DFT results

compound, symmetry, case, method, result
Zr2CrZn, No. 123, "point defect Fe(Cr), 1 in 8", r²SCAN+rVV10, DOS within ~0.4 eV of E_F 0.792 states/eV per atom; spin polarisation near the Fermi level -25.94 %; total magnetization of the cell 14.71 μ_B; maximum spin magnetic moment on a single atom 2.911 μ_B
Ba2TaS2Se2, No. 139, "(100) facet, 4.8 Å film", DFT-PBEsol, DOS within ~0.2 eV of E_F 0.715 states/eV per atom